Simulation summary

amorphous InGaO_x (In/Ga = 1/1), O atom (bonded to 1 In and 2 Ga; 2.74 Å from the defect) at an O vacancy holding one H (charge -1; as H on metal; the missing O was bonded to 2 In and 2 Ga; nearest metals Ga at 2.3 Å, In at 2.3 Å, Ga at 2.5 Å, In at 2.7 Å and Ga at 2.8 Å) by r²SCAN (remark: such values missed their lab check; a learned potential made the glass; it may ionize in a larger cell; metals trap two of the electrons, and in HSE06 such forms are almost never as stable as charge +1) => nuclear quadrupole coupling constant C_Q of ¹⁷O 6.40 MHz, EFG asymmetry parameter η 0.17
amorphous GaZnO_x (Ga/Zn = 5/1), O atom (bonded to 3 Ga at 1.82 to 2.11 Å), non-defective cell, melt-quench realization 5 by HSE06 on r2SCAN geometries (remark: such values missed their lab check; a learned potential made the glass) => nuclear quadrupole coupling constant C_Q of ¹⁷O 3.63 MHz
amorphous Ga-Zn oxide (Ga:Zn = 1:2), O atom (bonded to 3 Zn; to 1 Ga and 2 Zn without the defect; 1.46 Å from the defect) at interstitial H (charge -1; as a hydroxyl; nearest metals Ga at 2.4 Å, Zn at 2.5 Å, Zn at 2.5 Å, Zn at 2.7 Å and Zn at 2.7 Å) by r²SCAN (remark: such values missed their lab check; a learned potential made the glass; metals trap two of the electrons, and in HSE06 such forms are almost never as stable as charge +1; includes a lasting rearrangement of the glass) => nuclear quadrupole coupling constant C_Q of ¹⁷O -3.12 MHz, EFG asymmetry parameter η 0.74
amorphous GaZnO_x (Ga/Zn = 1/5), O atom (bonded to 4 Zn; 3.82 Å from the defect) at interstitial H (charge -1; as a hydroxyl; nearest metals Zn at 2.3 Å, Zn at 2.3 Å, Zn at 2.4 Å, Zn at 2.6 Å and Zn at 2.9 Å) by LAK on r2SCAN geometries (remark: such values missed their lab check; a learned potential made the glass; it may ionize in a larger cell; metals trap two of the electrons, and in HSE06 such forms are almost never as stable as charge +1; includes a lasting rearrangement of the glass; the sign means little, as η is near 1) => nuclear quadrupole coupling constant C_Q of ¹⁷O -1.63 MHz